First-principles data

Task: estimate the r2SCAN+rVV10 result for a surface Si atom (bonded to 3 Si, and to O of the adsorbate; 0.5 Å below the adsorbate-free surface's top heavy atom) beside intact adsorbed Cr(CO)6 on clean Si(100)-p(2×2) with buckled dimers (coverage 0.85 per nm²).
Answer: length of the shortest silicon–silicon bond 2.33 angstrom, d_max(Si–Si) 2.35 angstrom and surface–adsorbate Si–O bond length 1.83 angstrom